Computed values

Compound & Symmetry & System & Method & Remark & Result \\
\hline
α-As2Te3 & C2/m & Ag on As's site, on the 4i site with 6 Te neighbours at a mean 2.87 Å & r2SCAN+rVV10 with HSE06 band edges & spin-orbit coupling matters here, and is left out; less sure for a partly filled d or f shell; this method missed its lab check & E(-/2-) - E$_{VBM}$ 0.42 eV; E$_{CBM}$ - E(-/2-) 0.34 eV \\
layered hexagonal (held flat) GaN with Ca on 8.33% of the cation sites and Si on 8.33% of the cation sites & - & clamped to the wurtzite phase's (0001) plane at -2% biaxial strain, one quasi-random Ga40Ca4Si4N48 cell & HSE06 on r2SCAN+rVV10 geometries & not checked against measurements & total energy relative to the wurtzite-structure film 629.7 meV per formula unit \\
H-covered InN(0001)-2×2 with N adatoms & - & reaction Mg(C5H5)2(g) + H* → MgC5H5* + C5H6(g) (exchange with a surface group; the molecule's C atom bonds to the surface group's H atom, and the rest of the molecule stays on the surface) at a surface N adatom, 1.30 nm² cell & r2SCAN+rVV10 & not checked against measurements; a barrierless path may exist; a higher saddle may lie on the way; the saddle covers only a later part of the step; the saddle covers only part of the step & reverse barrier from the adsorbed products 0.31 eV \\
bixbyite yttrium oxide & - & Zn atom occupying an Y lattice site, charge -2, spin 1/2, on the Y site with 6 O at a mean 2.28 Å, about C1 symmetry, nucleus: Y with 6 O at 2.29 to 2.32 Å, 3.12 Å from the atom with the most spin & r2SCAN on HSE06 geometries & this charge is never the stable one & atomic spin population (Voronoi partitioning) 0.088 electrons \\